ωB97M-V//ωB97X-D3(BJ) run on the gas-phase dissociation AlClBr2 → AlBr2 + Cl (remark: not checked against measurements) finished: D_0 = 4.94 eV
r2SCAN run on V_C near the interface of SiO2 on the polar faces of 4H-SiC, 5.8 Å into the 4H-SiC from interface 2, the C face, (000-1), of 4H-SiC against SiO2, at a site bonded to 4 Si (remark: one site in one model; the same calculation in HSE06 missed its lab check) finished: ε(+2/+1) − E_VBM, 4H-SiC = 1.16 eV, ε(+1/0) − E_VBM, 4H-SiC = 1.42 eV, ε(0/-2) − E_VBM, 4H-SiC = 2.24 eV
LAK on r²SCAN geometries run on amorphous In-Ga-Zn oxide (In:Ga:Zn = 2:1:3), O atom (bonded to 1 Ga and 3 Zn; 3.42 Å from the defect) at an O vacancy (charge 0; the missing O was bonded to 1 In and 2 Zn; nearest metals In at 1.2 Å, Zn at 2.3 Å, Zn at 2.4 Å, In at 3.0 Å and Zn at 3.1 Å) (remark: such values missed their lab check; a learned potential made the glass; includes a lasting rearrangement of the glass) finished: electric quadrupole coupling constant C_Q of the O-17 nucleus = 3.39 MHz
r²SCAN+rVV10//rev-vdW-DF2 run on the reaction Al(CH3CH(CH2)CH3)3(g) + Co(CH2CHCH2)(CO)3(g) → CoAl(s) + 3 CH3C(CH2)CH3(g) + 3/2 C2H2(g) + 3 CO(g) + 5/2 H2(g) (remark: this method missed its lab check, putting depositions too far uphill) finished: E_elec(products) − E_elec(reactants) = 7.42 eV, ΔrG at 200 °C, pi = 1 bar for every gas = 1.05 eV, ΔrG at 300 °C, pi = 1 bar for every gas = -0.08 eV, ΔrG at 400 °C, pi = 1 bar for every gas = -1.22 eV
HSE06 on r²SCAN geometries run on indium zinc oxide (amorphous, 1 In per 1 Zn), O atom (bonded to 3 In and 1 Zn; to 2 In and 1 Zn without the defect; 2.98 Å from the defect) at interstitial H (charge -1; as a hydroxyl; nearest metals In at 2.7 Å, In at 2.7 Å, In at 2.9 Å, In at 3.1 Å and Zn at 3.1 Å) (remark: such values missed their lab check; a learned potential made the glass; it may ionize in a larger cell; metals trap two of the electrons, and in HSE06 such forms are almost never as stable as charge +1; includes a lasting rearrangement of the glass) finished: electric quadrupole coupling constant C_Q of the O-17 nucleus = 3.87 MHz
rev-vdW-DF2 run on dissociation of adsorbed H2 into 2 adsorbed H atoms on Pt(111) (remark: not checked against measurements) finished: ΔEr (each adsorbed species calculated separately) = -0.86 eV
HSE06 run on substitutional defect Ge_Sn in an unsupported 1T-SnSe2 sheet one monolayer thick (remark: a further charge may be stable) finished: stable charge state at midgap Fermi level = 0.00 e, largest stable q (signed) = 2 e, minimum stable defect charge q_min = 0.00 e
LAK on r²SCAN geometries run on amorphous In-Ga-Zn oxide (In:Ga:Zn = 2:1:2), In atom (neighbours O at 2.08, 2.09, 2.11, 2.28 and 2.31 Å; nearest metal Ga at 3.06 Å; 3.32 Å from the defect) at interstitial H (charge 0; as H on metal; nearest metals Zn at 1.7 Å, Zn at 2.8 Å, Ga at 2.9 Å, In at 3.2 Å and In at 3.3 Å) (remark: a learned potential made the glass; the structure isn't a minimum in HSE06; the isotropic part lacks core polarization; this form is never the stable one in HSE06) finished: isotropic hyperfine parameter a for In-115 = -22.5 MHz, smallest-magnitude eigenvalue of the In-115 hyperfine matrix = -22.0 MHz, ¹¹⁵In hyperfine interaction along the principal axis of second-strongest coupling = -22.1 MHz, ¹¹⁵In A-tensor principal value (largest by absolute value) = -23.3 MHz